DFT results

Hf2SnSrO6 (P4/mmm, #123) was studied in SevenNet-l3i5 (machine-learned potential), where its second-order elastic constant C44 equals 58.24 GPa, its Voigt-Reuss-Hill Poisson ratio ν_VRH equals 0.291, its longitudinal acoustic velocity (polycrystalline average) equals 5.927 km s⁻¹, its polycrystalline shear wave velocity equals 3.220 km s⁻¹ and its Debye temperature (elastic) equals 441.6 K.
Nb2VGeSi5 (I4mm, #107) was studied in PET-OMat-S (machine-learned potential), where its second-order elastic constant C44 equals 149.0 GPa and its Voigt-Reuss-Hill Poisson ratio ν_VRH equals 0.233.
Within SevenNet-l3i5 (machine-learned potential), ScGa2AlO6 (R3) is found to have a second-order elastic constant C44 of 75.60 GPa, a Voigt-Reuss-Hill Poisson ratio ν_VRH of 0.307, a longitudinal acoustic velocity (polycrystalline average) of 7.772 km s⁻¹, a polycrystalline shear wave velocity of 4.103 km s⁻¹ and a Debye temperature (elastic) of 631.0 K.
Within PET-MAD-S 1.6 (machine-learned potential), NbTa5C6 (P-3m1, #164) is found to have a second-order elastic constant C44 of 201.8 GPa.
MoSeTe (P-6m2, #187) was studied in MACE-MPA-0+D3(BJ) (machine-learned potential), where its second-order elastic constant C44 equals 12.08 GPa and its Voigt-Reuss-Hill Poisson ratio ν_VRH equals 0.269.
Within MACE-MPA-0 (machine-learned potential), ZnHgSeTe (R3m, #160) is found to have a second-order elastic constant C44 of 14.73 GPa, a Voigt-Reuss-Hill Poisson ratio ν_VRH of 0.323, a longitudinal acoustic velocity (polycrystalline average) of 3.120 km s⁻¹, a polycrystalline shear wave velocity of 1.594 km s⁻¹ and a Debye temperature (elastic) of 170.7 K.
MnFePtNi (P4mm) was studied in PET-OMat-S (machine-learned potential), where its second-order elastic constant C44 equals 97.45 GPa, its Voigt-Reuss-Hill Poisson ratio ν_VRH equals 0.316, its longitudinal acoustic velocity (polycrystalline average) equals 4.914 km s⁻¹, its polycrystalline shear wave velocity equals 2.547 km s⁻¹ and its Debye temperature (elastic) equals 359.7 K.
InS (Fm-3m, #225) was studied in GGA-PBE, where its second-order elastic constant C44 equals 17.94 GPa, its Voigt-Reuss-Hill Poisson ratio ν_VRH equals 0.409, its longitudinal acoustic velocity (polycrystalline average) equals 3.703 km s⁻¹, its polycrystalline shear wave velocity equals 1.453 km s⁻¹ and its Debye temperature (elastic) equals 172.3 K.
Hf5NbC3N3 (P3m1) was studied in MACE-MPA-0 (machine-learned potential), where its second-order elastic constant C44 equals 173.6 GPa.
Within PET-OMat-S (machine-learned potential), Si3Sb4 (P63/m, #176) is found to have a second-order elastic constant C44 of 9.30 GPa.
Within PET-OMat-S (machine-learned potential), dhcp Mg (P63/mmc starting geometry) is found to have a second-order elastic constant C44 of 14.58 GPa, a Voigt-Reuss-Hill Poisson ratio ν_VRH of 0.262, a longitudinal acoustic velocity (polycrystalline average) of 5.393 km s⁻¹, a polycrystalline shear wave velocity of 3.063 km s⁻¹ and a Debye temperature (elastic) of 357.7 K. Experiment gives Mg (phase not stated) a Poisson's ratio of 0.279 (80 K), a longitudinal speed of sound of 5.77 km/s (polycrystal, drawn and annealed), a transverse speed of sound of 3.05 km/s (polycrystal, drawn and annealed) and a Debye temperature of 403 K (calorimetric, from low-temperature heat capacity fit).
AlIn2As2Sb (P3m1, #156) was studied in DFT-LDA, where its second-order elastic constant C44 equals 25.22 GPa, its Voigt-Reuss-Hill Poisson ratio ν_VRH equals 0.299, its empirical-model Hv equals 4.112 GPa, its longitudinal acoustic velocity (polycrystalline average) equals 4.223 km s⁻¹, its polycrystalline shear wave velocity equals 2.262 km s⁻¹ and its Debye temperature (elastic) equals 249.3 K.
Within MACE-MPA-0 (machine-learned potential), BaSnO2Se (P4/mmm) is found to have a second-order elastic constant C44 of 25.76 GPa, a Voigt-Reuss-Hill Poisson ratio ν_VRH of 0.260, a longitudinal acoustic velocity (polycrystalline average) of 4.707 km s⁻¹, a polycrystalline shear wave velocity of 2.680 km s⁻¹ and a Debye temperature (elastic) of 323.7 K.
Ga5C3N (P63mc, #186) was studied in PET-OMat-S (machine-learned potential), where its second-order elastic constant C44 equals 81.02 GPa.
TaNb3N4 (P3m1) was studied in PET-OMAD-S (machine-learned potential), where its second-order elastic constant C44 equals 32.68 GPa.
InB2PAs2 (P3m1) was studied in MACE-MPA-0 (machine-learned potential), where its second-order elastic constant C44 equals 23.46 GPa, its Voigt-Reuss-Hill Poisson ratio ν_VRH equals 0.341, its empirical-model Hv equals 4.365 GPa, its longitudinal acoustic velocity (polycrystalline average) equals 4.845 km s⁻¹, its polycrystalline shear wave velocity equals 2.380 km s⁻¹ and its Debye temperature (elastic) equals 308.2 K.